First-principles data

rocksalt vanadium carbide (Fm-3m), neutral N at an interstitial site (N(i)), 32-atom cell by LDA → density of states within about 0.4 eV of the Fermi level 0.470 states/eV per atom
Nb3Ti2N5 (P-6m2), Hf incorporated on the Ti sublattice (Hf(Ti)), 25% Hf by PBE+SOC → density of states within about 0.4 eV of the Fermi level 0.420 states/eV per atom
rhombohedral antimony, neutral B at an interstitial site (B(i)), 32-atom cell by PBE → density of states within about 0.4 eV of the Fermi level 0.342 states/eV per atom
NbW2MoS8 (P3m1) by GFN1-xTB (tight binding) → density of states within about 0.4 eV of the Fermi level 0.252 states/eV per atom
NbZr3C4 (R-3m) by r2SCAN → density of states within about 0.4 eV of the Fermi level 0.228 states/eV per atom
rocksalt zirconium nitride (Fm-3m) by r2SCAN → density of states within about 0.4 eV of the Fermi level 0.319 states/eV per atom
Sn2AuSb2 (P-1), neutral Au self-interstitial (Au(i)), 30-atom cell by r2SCAN+D3(BJ) → density of states within about 0.4 eV of the Fermi level 0.390 states/eV per atom
shandite-type Sn2Co3S2, Ge incorporated on the Sn sublattice (Ge(Sn)) (6-fold site), 1 in 8 by PBE → density of states within about 0.4 eV of the Fermi level 0.550 states/eV per atom, spin polarisation near the Fermi level 14.76 %, net spin moment of the cell 2.397 μB, largest spin moment on one atom 0.213 μB
SnSiGeC (Pmm2) by LDA → density of states within about 0.4 eV of the Fermi level 0.310 states/eV per atom
CaF2-type cobalt disilicide, As incorporated on the Si sublattice (As(Si)), 1 in 16 by PBEsol → density of states within about 0.4 eV of the Fermi level 0.316 states/eV per atom
SbAs7 (Pm), neutral Sb-on-As antisite defect (Sb(As)) (site 5 of 7), 64-atom cell by r2SCAN+D3(BJ) (remark: doubtful) → density of states within about 0.4 eV of the Fermi level 0.113 states/eV per atom
ReMo3S4Se4 (Pm), Br incorporated on the S sublattice (Br(S)) (site 2 of 4), 25% Br by r2SCAN+rVV10 → density of states within about 0.4 eV of the Fermi level 0.203 states/eV per atom
Ta2AgCu3 (P3m1) by PBEsol → density of states within about 0.4 eV of the Fermi level 0.564 states/eV per atom
Al2Na2SiGe (P4mm) by SCAN → density of states within about 0.4 eV of the Fermi level 0.128 states/eV per atom
elpasolite VKRb2F6 by TPSS (remark: doubtful) → density of states within about 0.4 eV of the Fermi level 0.384 states/eV per atom, spin polarisation near the Fermi level 100 %
HfSTe (P3m1) by optB88-vdW → density of states within about 0.4 eV of the Fermi level 0.182 states/eV per atom
lanthanum monosulfide (I4/mmm) by PBE → density of states within about 0.4 eV of the Fermi level 0.544 states/eV per atom, highest zone-centre vibration of the computed cell 251.9 cm⁻¹
AgMg (P3m1), neutral Mg-site vacancy (V(Mg)) (site 6 of 6), 48-atom cell by PBEsol (remark: doubtful) → density of states within about 0.4 eV of the Fermi level 0.285 states/eV per atom
Cu4KSe3 (P4/mmm), Cs incorporated on the K sublattice (Cs(K)), 1 in 4 by optB88-vdW → density of states within about 0.4 eV of the Fermi level 0.492 states/eV per atom
molybdenum mononitride (P63/mmc), neutral Mo-site vacancy (V(Mo)) (site 1 of 2), 32-atom cell by PBE → density of states within about 0.4 eV of the Fermi level 0.375 states/eV per atom
palladium(II) fluoride (Pa-3) by r2SCAN (remark: doubtful: a missing or small moment may come from starting with too little spin, or none) → density of states within about 0.4 eV of the Fermi level 0.683 states/eV per atom
α-SnO (P4/nmm) by optB88-vdW → density of states within about 0.4 eV of the Fermi level 0.033 states/eV per atom
Ga2AlAu3Te6 (Cm) by PBEsol → density of states within about 0.4 eV of the Fermi level 0.275 states/eV per atom, energy of mixing from AuGaTe2 and AuAlTe2 in the R3m structure -1.270 meV/atom
BiIn7 (P-6m2) by LDA (remark: doubtful: the k-mesh, or the interpolation on it, may be too coarse) → density of states within about 0.4 eV of the Fermi level 0.505 states/eV per atom